Calculated properties

the aqueous conversion of [Ce(C2H5O7P2)(H2O)6] (dodecahedral, doublet, ligand bound by 2 phosphoryl O, protonated at alcohol O and phosphoryl O) to [Ce(C2H5O7P2)(H2O)6] (square antiprismatic, doublet, ligand bound by 2 phosphoryl O, protonated at alcohol O and phosphoryl O) (ligand, in any protonation state: 1-hydroxyethane-1,1-diphosphonate) was studied in ωB97M-V/SMD//B3LYP-D4 with 12 explicit outer waters and a learned potential's vibrations (remark: not checked against measurements; unsure by about 10 kJ/mol), where its standard Gibbs energy change at 25 °C equals 11.0 kJ/mol.
the reaction SiF$_{3}$-OZr(OH)$_{3}$ + H2O (aqueous Si–O cleavage, Zr silicate cluster model) (3 further explicit waters, in pure water, associative path) was studied in PBE0-D3(BJ)/SMD//B3LYP-D4 (remark: this method missed its lab check; includes the metal's uptake of water; the metal may hold too few waters; forms with a further bridge, which can be much lower, were left out), where its Gibbs energy of the third intermediate relative to the separated reactants (adduct, 25 °C) equals -9.7 kJ/mol, its Gibbs energy of the fourth intermediate relative to the separated reactants (adduct, 25 °C) equals -3.2 kJ/mol, its Gibbs energy of the fifth transition state relative to the separated reactants (Si-O breaks, 25 °C) equals 14.5 kJ/mol and its Gibbs energy of the product complex relative to the separated reactants (25 °C) equals -28.0 kJ/mol.
Au at an interstitial site in α-GaN (charge 0, spin 1/2, about C1 symmetry, nucleus: Ga with 4 N at 1.93 to 1.96 Å, 3.46 Å from the atom with the most spin) was studied in DFT-HSE06, where its quadrupole coupling eQVzz/h of ⁶⁹Ga equals 8.80 MHz, its field-gradient asymmetry η equals 0.49, its net spin on the atom (in its Voronoi cell) equals 0.011 electrons, its net s spin on the atom (in its PAW sphere) equals 0.005 electrons, its net p spin on the atom (in its PAW sphere) equals 0.006 electrons and its net d spin on the atom (in its PAW sphere) equals 0.001 electrons.
The reaction N-H* + N-Sn(NMe2)3* → (N)2Sn(NMe2)2* + HNMe2 (later ligand exchange; following N-H* + Sn(NMe2)4 → N-Sn(NMe2)3* + HNMe2; the grafted Sn is bonded to one NH of the surface) on NH$_{2}$/NH-terminated β-Si$_{3}$N$_{4}$(0001) (6.0 and 6.0 nm⁻², respectively) (1.50 nm² cell) was studied in HSE06-D3(BJ)//r2SCAN+rVV10 with a CCSD(T) cluster correction (remark: not checked against measurements; may be largely strain), where its reaction energy (to the separated products) equals 0.57 eV, its reaction energy (to the adsorbed products, before desorption) equals 0.28 eV and its desorption energy of the gaseous product equals 0.29 eV.
An O atom (neighbours In at 2.04 Å (which has 4 O), In at 2.07 Å (5 O), In at 2.15 Å (5 O); 2.82 Å from the defect) at interstitial H (charge -1; as H on metal; nearest metals Zn at 1.7 Å, In at 1.8 Å, Ga at 2.8 Å, In at 3.3 Å and In at 3.4 Å) in amorphous In-Ga-Zn oxide (In:Ga:Zn = 4:1:1) was studied in r2SCAN ΔSCF (remark: not checked against measurements; a learned potential made the glass; usually not the lowest form at this charge; without the cell's charged background, about 0.2 eV higher per unit of positive charge), where its core-level O 1s binding-energy shift (relative to its element's mean in the defect-free film) equals -0.10 eV.
A Br atom (no bond to the surface; accepting 3 H bonds from O) of reacted HBr (split into Br (with no bond to the surface) and H (on O)) on (111) face of silicon in which each topmost atom carries one OH (coverage 0.87 per nm²) was studied in r2SCAN on r2SCAN+rVV10 geometries (remark: an idealized termination; other products may be lower), where its Bader charge of Br (ground state) equals -0.65 e, its Bader charge of Br (with the core hole, counting its charge) equals 0.11 e and its adsorbate's gain of Bader electrons with the core hole (which overstates the charge transfer) equals 0.24.
The etch step (*Ge)GeH2Cl + H2O(g) → *GeH + GeH2Cl(OH)(g) (H2O breaking the last Ge-Ge back bond) on Ge(111), with one H on each top Ge atom (1.25 nm² cell) was studied in r2SCAN+rVV10 (remark: not checked against measurements), where its adsorption energy before reaction (negative if bound) equals -0.24 eV, its reaction energy (from the separated reactants to the separated products) equals 0.40 eV, its reaction energy (from the separated reactants to the adsorbed products, before desorption) equals 0.21 eV and its desorption energy of the gaseous product equals 0.19 eV.
An O atom (bonded to 2 Ga and 2 Zn; to 2 Ga and 1 Zn without the defect; 2.26 Å from the defect) at an O vacancy with one H 3.0 Å away (charge -1; as H on metal; the missing O was bonded to 2 Ga and 1 Zn; the metals nearest to the vacant site are Zn at 1.8 Å, In at 2.0 Å, In at 2.5 Å, Ga at 3.3 Å and Ga at 3.5 Å) in non-crystalline In–Ga–Zn oxide with [In]:[Ga]:[Zn] = 2:3:1 was studied in DFT-r2SCAN (remark: such values missed their lab check; a learned potential made the glass; metals trap two of the electrons, and in HSE06 such forms are almost never as stable as charge +1; includes a lasting rearrangement of the glass), where its quadrupole coupling C_Q of ¹⁷O equals -1.24 MHz and its field-gradient asymmetry η equals 0.61.
Pca2₁ Hf$_{0.5}$Zr$_{0.5}$O$_{2}$ with 12.5% Y on cation sites, compensated by vacancies on 3.12% of O sites (clamped to the polar phase's (111) plane at +2% biaxial strain, in its own lowest orientation, one quasi-random Hf14Zr14Y4O62 cell) was studied in r2SCAN+rVV10 (remark: the best-oriented polar phase is strongly distorted), where its mean Bader charge of Y equals 2.25 e, its mean Bader charge of Hf equals 2.73 e, its mean Bader charge of Zr equals 2.68 e and its mean Bader charge of O equals -1.37 e.
An Al atom (in C2H6Al; bonded to 2 C, and to 2 Al of the surface) of the adsorbed product of the step AlHMe2 → AlMe2* + H* on bare Al(111) (coverage 0.91 per nm²) was studied in r2SCAN+rVV10 (remark: the product may have lower forms), where its shortest bond length Al-C equals 1.97 Å, its longest bond length Al-C equals 1.98 Å, its shortest bond length Al-Al (to the surface) equals 2.71 Å, its longest bond length Al-Al (to the surface) equals 2.81 Å and its height above the adsorbate-free surface's top heavy atom equals 2.3 Å.
Bromine replacing sulfur at the intrinsic stacking fault on the (111) plane in ZnS (F$\bar{4}$3m) (charge +1) was studied in HSE06 on r2SCAN geometries (remark: not checked against measurements), where its segregation energy (on the site nearest the fault plane, negative if bound, from the side of the polar fault on which the guest's energy is lower) equals 0.007 eV and its segregation energy (on the lowest site near the fault, negative if bound, from the side of the polar fault on which the guest's energy is lower) equals -0.010 eV.
An ordered monolayer of the alkyne C8H6 (R-C≡CH → RCC* + ½ H2, R = phenyl) on bare Ag(111) (4.63 molecules per nm², 2 per cell) was studied in r2SCAN+rVV10 on rev-vdW-DF2 geometries (remark: this kind of calculation missed its lab check; such changes were mostly too negative), where its change in work function on coating equals -1.48 eV.
Within RPBE//rev-vdW-DF2, the reaction Ir(hfac)(CO)2(g) + 15/2 H2O2(g) → Ir(s) + 7 CO2(g) + 5 H2O(g) + 6 HF(g) (hfac: hexafluoroacetylacetonate) (remark: this method missed its lab check, putting depositions too far uphill) is found to have an electronic reaction energy of -27.64 eV, a reaction free energy with each gas at 1 bar (200 °C) of -34.22 eV, a reaction free energy with each gas at 1 bar (300 °C) of -35.50 eV and a reaction free energy with each gas at 1 bar (400 °C) of -36.78 eV.
Within DFT-HSE06, N substituting for O near the a-Al$_{2}$O$_{3}$/a-InGa$_{3}$Zn$_{2}$O$_{8}$ interface (0.7 Å into the amorphous Al2O3 from interface 1, at a site bonded to 3 Al) (remark: one site in one model) is found to have a net spin moment (charge state +5) of 0.00 μB, a length of the N atom's shortest bond, to O (charge state +5) of 1.180 Å and an intrinsic atomic orbital (IAO) charge of the N atom (charge state +5) of 0.38 e.
interstitial N at the coincidence interface of C54 TiSi2(001) with N-terminated wurtzite AlN(000-1) (one solute atom per 0.79 nm², matched at 4:9 surface cells, rotated by 0.1°, AlN strained by 2.5% and 1.9%, with a the shortest axis and c the longest) was studied in DFT-r2SCAN (remark: not checked against measurements; an idealized interface, with no sites tried inside the AlN), where its segregation energy from an interstitial site in bulk TiSi2 (negative if bound) (most stable site) equals -2.11 eV.
InGaZnO4 (R3m) with Ce on 11.1% of the In sites (1.4×10²¹ cm⁻³) (crystal with Ga and Zn in separate layers, periodic array of neutral dopants, at the undoped r2SCAN lattice, no spin-orbit coupling) was studied in LAK on r2SCAN geometries (remark: not checked against measurements; dopant states pin the Fermi level, so the carrier count is an estimate), where its magnetic moment per dopant equals 0.82 μB, its magnetic moment on Ce equals 0.84 μB and its magnetic moment on Ce's neighbors equals -0.05 μB.
V_O near the orthorhombic HfO$_{2}$(100)/amorphous SiO$_{2}$ interface (4.6 Å into the amorphous SiO2 from interface 2, at a site bonded to 2 Si, Fermi level at the VBM of orthorhombic HfO2, against O2 molecules) was studied in DFT-r2SCAN (remark: one site in one model; not converged with the cell's size; not checked against measurements), where its formation energy (charge +2) equals 2.63 eV.
Within unimolecular rate theory on ωB97M-V//PBE0-D3(BJ), gaseous Rh(Me-amd)(CO)2 (10 Pa in 100 Pa of N2, Me-amd: N,N'-dimethylacetamidinate) (remark: this method missed its lab check on main-group rates) is found to have a log10 of an upper bound on the total one-step unimolecular decomposition rate in s⁻¹ (300 °C) of 0.4.
Within PBEsol on rescaled r2SCAN geometries, S at an interstitial site in Ni$_{2}$Al$_{3}$ (P$\bar{3}$m1) (S takes a site of Ni and pushes that atom out, under 1 bar each of H2S and H2, if no compound forms) (remark: not checked against measurements; the lowest interstitial has a host atom off its site, which may take a high barrier to reach; in the undisturbed crystal it would dissolve less, bind to vacancies more strongly and perhaps move faster) is found to have a log10 of the solubility in S atoms per host atom (100 °C) of -18.6, a log10 of the solubility in S atoms per host atom (400 °C) of -11.2 and a log10 of the solubility in S atoms per host atom (800 °C) of -7.7.
Within rev-vdW-DF2, the reaction (CH3)2NNH2* → N(CH3)2* + NH2* on Ru(0001) precovered with 1.3 dmpd per nm² (1.59 nm² cell, dmpd: 2,4-dimethylpentadienyl) (remark: this method missed its lab check on clean surfaces' barriers; any barrier to entering the layer is left out) is found to have an energy of the transition state relative to the gas-phase reactant of -1.07 eV.
The Zr-O pair (Zr$_\text{La}$–O$_\text{i}$) in hexagonal La$_{2}$O$_{3}$ (charge +1, at a 6-fold site of O, C1 symmetry) was studied in HSE06 at r2SCAN's lattice, where its bond length O-O (at the defect) equals 1.434 Å.
An O atom (bonded to 1 Al at 1.77 Å, 1 Hf at 1.99 Å and 1 Ti at 2.04 Å; bonded to the added Al; 2.0 Å into the monoclinic HfO2(010) from the electrode's outer plane) at Al on Hf's site (3.3 Å into the monoclinic HfO2(010) from the electrode's outer plane) in a stack of metal-insulator-metal stack of monoclinic (010) HfO$_{2}$ with (001) TiN electrodes was studied in LAK ΔSCF on r2SCAN geometries (remark: atoms' shifts narrowly missed their lab check; one small model of the interface; the stack has a lower, rebuilt form), where its core-level O 1s binding-energy shift (relative to the same atom without the defect) equals -0.25 eV.
Boron atoms randomly occupying nitrogen lattice sites in ZrN (Fm$\bar{3}$m) (2.9 per 100 lattice sites, or 6% of the N sites, atoms at rest, averaged over directions) was studied in r2SCAN + Kubo-Greenwood on PBEsol geometries, where its residual resistivity equals 5.0 μΩ cm and its residual resistivity per defect concentration equals 1.7 μΩ cm per % of sites.
Within a mean-field microkinetic model on r2SCAN+rVV10//rev-vdW-DF2 (worse than guessing on published processes), thermal ALD of Mo2N on Mo/N-terminated β-Mo2N(001) from MoF5, then (CH3)2NNH2 (doses: 10 Pa for 2 s then 100 Pa for 10 s, with 5 s purges) (remark: this model missed its lab check; the model lacks some of a nitride's states, so a lack of growth may be false; growth from the precursor alone may be false; no growth of Mo2N, with solid MoF3 favoured; that may be false, as this functional puts deposition too far uphill; the outcome rests on a by-product's vapour pressure, which is very unsure) is found to have a net Mo growth per cycle (300 °C) of 0.00 atoms/nm² and a net N growth per cycle (300 °C) of 0.00 atoms/nm².